r2SCAN+rVV10 predicts that ZrTaSi$_2$ (Pmm2) has an average DOS within approximately ±0.2 eV of the Fermi level of 0.487 states/eV per atom and an average electron speed at the Fermi level of 6.054 10⁵ m/s.
PW91 predicts that Ni$_2$CuSn (Fm-3m) has an average DOS within approximately ±0.2 eV of the Fermi level of 0.521 states/eV per atom and an average electron speed at the Fermi level of 6.451 10⁵ m/s.
SCAN gives Au$_2$BiAsO$_8$ (C2) an average electron effective mass of 1.43 mₑ.
GW (G₀W₀@PBEsol) gives tetragonal barium peroxide a calculated E$_g$^dir of 4.000 eV.
PBE+D3(BJ) predicts that MoReS$_2$Se$_2$ (Cm) ((100) biaxial strain, ε = +3%) has an average DOS within approximately ±0.2 eV of the Fermi level of 0.513 states/eV per atom, an E(ε) − E(0) of 17.03 meV per atom and an average in-plane stress (tensile positive) of 4.818 GPa.
PBE+D3(BJ) predicts that AsSbSTe2 (R3m) (at 3 GPa) (remark: without LO-TO splitting) has a highest-frequency Γ mode without LO–TO splitting of 219 cm⁻¹.
LDA predicts that TaNSe (P2$_1$/c) has an average DOS within approximately ±0.4 eV of the Fermi level of 0.147 states/eV per atom.
MACE-MPA-0 (machine-learned potential) gives Al3Sn (Pm-3n) (remark: without LO-TO splitting) a highest-frequency Γ mode without LO–TO splitting of 308 cm⁻¹.